First-principles data

| compound | space group | case | theory | formation energy from the elements [eV atom⁻¹] | measured |
|---|---|---|---|---|---|
| Li2BeF4 | Pnma | - | r2SCAN+rVV10 | -3.36 | Li2BeF4 (R-3): formation enthalpy = -544.25 kcal/mol (298 K) |
| Cl2 Cu1 Na1 | No. 140 | ISPIN = 1 | r2SCAN | -1.23 | - |